| crystal | symmetry | system | functional | shortest O-Si interatomic distance [Å] | off-center displacement of O [Å] |
|---|---|---|---|---|---|
| NiSi | Pnma | C-O pair (C off-centre on a vacant Ni site and O off-centre on a vacant Ni site), MnP type structure, 96-site supercell, 3.21 Å apart, on lattice sites 3.34 Å apart, sharing 1 host neighbour, C beside 4 Si and 1 Ni, O beside 3 Si | DFT (r2SCAN) | 1.74 | 1.13 |